[r2SCAN+rVV10] Ru(10-10) whose terrace holds 4.4 F atoms per nm², etch step *RuF2 + *F → RuF3(g) (the Ru is an adatom, and takes F from the terrace), in-plane supercell area: 0.92 nm2 (remark: not checked against measurements; r2SCAN+rVV10's magnetism here may be an artefact; the open-shell product is less sure): overall barrier (largest rise from any state to a later one, desorption included) = 4.73 eV
[r2SCAN+rVV10] alpha-Al2O3(1-102) bearing 4.1 terminal OH/nm² and 4.1 bridging OH/nm², etch step *Al + *OH + HI(g) → *Al-I + H2O(g) (HI turning OH into H2O), lateral cell size: 1.22 nm² (remark: not checked against measurements; a better way to the gas may need less; no saddle was found): overall barrier (largest rise from any state to a later one, desorption included) = 1.53 eV
[BEEF-vdW on rescaled rev-vdW-DF2 geometries] inward diffusion of B at the TiN(100) surface, starting at the energetically preferred surface site and ending at the preferred site in the first 2.15 Å below the surface, 1.4 B atoms/nm² (remark: not checked against measurements; magnetic, but relaxed without spin; the highest saddle may be that of a move along the surface; the saddle leads to a state with a displaced host atom): overall barrier (without zero-point energy) = 2.42 eV
[RPBE//r2SCAN+rVV10] (111) surface of germanium with every outermost atom terminated by a single hydrogen atom, etch step (*Ge)3GeH + Br(g) → (*Ge)3Ge• + HBr(g) (Br• taking H), lateral cell size: 1.25 nm² (remark: r2SCAN+rVV10 missed its lab check on barriers; no saddle was found; semilocal DFT tends to lower or remove radicals' barriers): overall barrier (largest rise from any state to a later one, desorption included) = 0.02 eV
[RPBE//r2SCAN+rVV10] (110) surface of silicon with every outermost atom terminated by a single hydrogen atom, etch step (*Si)(*SiH)2SiH + F2(g) → (*Si)(*SiH)2SiF + HF(g) (F2 replacing H), lateral cell size: 1.25 nm² (remark: r2SCAN+rVV10 missed its lab check on barriers; a lower path may exist; for an etchant aimed at that atom, though a free one may go elsewhere; no saddle was found; the molecule's second half may instead land elsewhere or escape): overall barrier (largest rise from any state to a later one, desorption included) = 0.00 eV
[RPBE//r2SCAN+rVV10] amorphous SiO2 with 1.4 × 10¹⁴ free OH groups/cm², etch step (*O)3Si(OH) + HF(g) + H2O(g) → (*O)2SiF(OH) + *OH + H2O(g) (HF breaking the Si-O back bond, with H2O as the proton's relay), initial coordination shell of the reacting Si: 4 O at 1.62, 1.63, 1.65 and 1.66 Å, scissile bond 1.66 Å, supercell area 1.45 nm² (remark: r2SCAN+rVV10 missed its lab check on barriers; one patch of a glass that a learned potential made; one site of one small amorphous model; other bonds change too; the surface is metastable, as it has a lower form): overall barrier (largest rise from any state to a later one, desorption included) = 1.08 eV
[HSE06-D3(BJ)//r2SCAN+rVV10] hydroxylated m-HfO2(-111) (2.3 terminal OH nm⁻², 2.3 bridging OH nm⁻²), reaction O-H* + VOCl3 → O-VOCl2* + HCl (first ligand exchange), 1.31 nm² simulation cell (remark: r2SCAN+rVV10 missed its lab check on barriers; a lower path may exist; the path ends above the lowest product, and the step's own rise may be far lower; the products lie above the transition state; the saddle covers only part of the step; the saddle may be that of another motion): overall barrier (largest rise from any state to a later one, desorption included) = 0.63 eV
[HSE06-D3(BJ)//r2SCAN+rVV10] β-ZrF4 (100) surface, ligand transfer F* + HBr → Br* + HF, which hands Br to a top Zr atom (originally bonded to 6 F), in-plane supercell area: 1.54 nm2 (remark: r2SCAN+rVV10 missed its lab check on barriers; a barrierless path may exist; a more strongly bound state lies off this path): overall barrier (largest rise from any state to a later one, desorption included) = 0.70 eV
[r2SCAN+rVV10] (01-12)-oriented InF3 surface, ligand transfer F* + Zn(CH3)2 → CH3* + ZnF(CH3), which hands CH3 to a top In atom (originally bonded to 6 F), in-plane supercell area: 1.17 nm2 (remark: this method missed its lab check on barriers; a barrierless path may exist; a lower path may exist; the product has a lower form; the saddle may be that of another motion): overall barrier (largest rise from any state to a later one, desorption included) = 2.35 eV
[r2SCAN+rVV10 on rescaled rev-vdW-DF2 geometries] F diffusion into the Si/Ti-terminated TiSi(210) surface, axes b < c < a, 1.0 F atoms/nm², from its most stable site on the surface to that up to 2.15 Å deep (remark: not checked against measurements): overall barrier (without zero-point energy) = 3.27 eV
[r2SCAN+rVV10 on rescaled rev-vdW-DF2 geometries] inward diffusion of F at the Co/Si-terminated CoSi(100) surface, the most weakly bound atom of an adsorbed layer of 5.1 F atoms/nm² (4 per cell), with the others left on the surface, from its most stable site on the surface to that up to 2.15 Å deep (remark: not checked against measurements; the slab may have a lower magnetic state; the saddle leads to a state with another adatom moved): overall barrier (without zero-point energy) = 4.96 eV
[r2SCAN+rVV10] hydroxylated bixbyite Y2O3(111) with 3.1×10¹⁴ cm⁻² bridging OH groups, reaction O-H* + Y(MeCp)3 → O-Y(MeCp)2* + MeCpH (first ligand exchange), 1.94 nm² simulation cell (remark: this method missed its lab check on barriers; a higher saddle may lie on the way; the path ends above the lowest product, and the step's own rise may be far lower): overall barrier (largest rise from any state to a later one, desorption included) = 1.49 eV